Simulation summary

formula; space group; system; experiment; theory; remark; result
epsilon-InSe; P-6m2; Si_{In} defect (site 2 of 2), 1 in 16; -; PBE+D3(BJ); -; "lattice constant a 4.037 Å; unit-cell parameter c 16.46 Å; mean dopant–neighbour distance over the 4 closest atoms 2.438 Å; relative change in mean atomic volume -0.978 %"
Pb4SnSe5; R-3m; -; -; PET-MAD-S 1.6 (machine-learned potential); -; volume 29 Å³ per atom
4H-I₂Pb; P6₃mc; two-dimensional (2D) nanosheet, 3 layers; -; HSE06@PBE; -; ionization potential (IP) 6.6 eV
trigonal Al₂GaNP₂; P3m1; Ge_{Ga} defect, 1 in 4; -; DFT (PBE); doubtful; "net magnetic moment of the simulation cell (spin only) 0.099 μB; maximum atom-resolved spin moment 0.021 μB"
tetragonal NbO₄Ti; P-42₁m; -; -; MACE-MPA-0 (machine-learned potential); without LO-TO splitting; top zone-centre optical mode 580 cm-1
Ni; Fm-3m; (001) surface, 3.5 Å film; -; PW91; -; "mean density of states in a window of roughly ±0.2 eV centred on EF 1.585 states/eV per atom; spin polarization ratio near the Fermi energy -74.93 %; maximum atom-resolved spin moment 0.726 μB"
orthorhombic CuGaS₂ (1 0 0); Pmn2₁; 3.8 Å film; -; r2SCAN+D3(BJ)-ATM; -; ionization potential (IP) 5.4 eV
orthorhombic PVZr (1 0 0); Pnma; 6.6 Å film; -; r2SCAN meta-GGA; doubtful: it includes the strain energy of another functional's geometry; surface formation energy 2.5 J/m^2
α-ThSi2-type LaSi₂ (1 0 0); -; 10.7 Å film; -; DFT (PBEsol); -; "avg. NN distance rNN 2.580 Å; separation of the film's two opposite outermost atomic planes 8.527 Å; smallest interatomic separation 2.324 Å"
rhombohedral C₂TaTi; R-3m; P_{C} defect, 1 in 14; -; r2SCAN meta-GGA; -; mean density of states in a window of roughly ±0.4 eV centred on EF 0.300 states/eV per atom
monoclinic C₄MoTaTi₂; Cm; -; -; r2SCAN meta-GGA; -; volume 10 Å³ per atom
orthorhombic AlLaO₃; Imma; -; AlLaO3 (amorphous): band gap 5.6 eV; HSE03; -; "calculated max. energy gap near EF 5.007 eV; calculated energy gap between occupied and unoccupied states 5.007 eV"